First-principles data

C2H8N4O6Zn [P-1] by r²SCAN+rVV10 => elastic stiffness constant C45 2.9 GPa, elastic stiffness constant C46 4.2 GPa, elastic stiffness constant C56 -1.8 GPa
CaFe2O4-type BaDy₂S₄ by r²SCAN+rVV10 shifted to the HSE06 gap => refractive index for 589 nm light polarised parallel to the a-axis 2.43, refractive index n along [010] at λ = 589 nm 2.50, refractive index along the c axis at 589 nm 2.48